amorphous SiOCN with 11% H (modelled as Si40O40N18C10H14), reaction Si-N + HF → Si-F + H-N of one molecule with one Si-N bond, at one 1.77 Å bond picked as typical, with the attacked Si bonded to 1 O, 2 N and 1 C, and the leaving N to 3 Si at angles of 107° and 122° to the bond, in the product | r²SCAN+rVV10 (remark: the glass is a bond-switching model; the molecule splits at another bond first; the attacked bond doesn't fully break) | leaving-group distance d(Si–N_lg) at the attacked Si 1.97 angstrom | internuclear distance r between the attacked silicon and the fluorine of the attacking molecule 1.74 angstrom | d(F_molecule–H_transferred) 2.14 angstrom | N(leaving)–H(transferred) distance 1.03 angstrom
amorphous SiBCN with 8% H (modelled as Si28B24N54C8H10), reaction Si-N + NH3 → Si-NH2 + H-N of one molecule with one Si-N bond, at one 1.84 Å bond picked for a low transition state and for a low product, with the attacked Si bonded to 4 N, and the leaving N to 3 Si at angles of 108° and 129° to the bond, with the molecule beside it, before it reacts | r²SCAN+rVV10 (remark: the glass is a bond-switching model) | leaving-group distance d(Si–N_lg) at the attacked Si 1.90 angstrom | internuclear distance r between the attacked silicon and the nitrogen of the attacking molecule 2.05 angstrom | d(N_molecule–H_transferred) 1.03 angstrom | N(leaving)–H(transferred) distance 2.95 angstrom
SiN:H (amorphous, H content 20 at.%, model Si₄₄N₆₂H₂₆), reaction Si-N + H2 → Si-H + H-N of one molecule with one Si-N bond, final state of the reaction at one typical site: 1.71 Å bond, attacked Si with 4 N neighbors, leaving N with 3 Si neighbors, angles to the bond 117° and 126° | r²SCAN+rVV10 (remark: the glass is a bond-switching model; the attacked bond doesn't fully break) | leaving-group distance d(Si–N_lg) at the attacked Si 1.88 angstrom | d(Si–H) between the attacked atom and the attacking atom from the molecule 1.50 angstrom | H(attacking)–H(transferred) distance 3.15 angstrom | N(leaving)–H(transferred) distance 1.04 angstrom
vitreous Hf₂Si₂O₅N₂, reaction Si-N + HF → Si-F + H-N of one molecule with one Si-N bond, at one 1.69 Å bond picked for a low transition state, with the attacked Si bonded to 3 O and 1 N, and the leaving N to 1 Si and 3 Hf at angles of 95°, 97° and 138° to the bond, in the product | r²SCAN+rVV10 (remark: a learned potential made the glass; other bonds change too; the molecule falls apart with no barrier; the attacked bond doesn't fully break) | leaving-group distance d(Si–N_lg) at the attacked Si 1.75 angstrom | internuclear distance r between the attacked silicon and the fluorine of the attacking molecule 1.81 angstrom | d(F_molecule–H_transferred) 2.24 angstrom | N(leaving)–H(transferred) distance 1.04 angstrom
amorphous hydrogenated silicon carbonitride (a-SiCN:H) containing 39 at.% hydrogen (Si₃₆N₂₂C₂₈H₅₄ model), reaction Si-N + CH3OH → Si-OCH3 + H-N of one molecule with one Si-N bond, at one 1.79 Å bond picked for a low product, with the attacked Si bonded to 4 N, and the leaving N to 3 Si at angles of 112° and 127° to the bond, with the molecule beside it, before it reacts | r²SCAN+rVV10 (remark: the glass is a bond-switching model) | leaving-group distance d(Si–N_lg) at the attacked Si 1.78 angstrom | internuclear distance r between the attacked silicon and the oxygen of the attacking molecule 5.46 angstrom | d(O_molecule–H_transferred) 0.97 angstrom | N(leaving)–H(transferred) distance 4.86 angstrom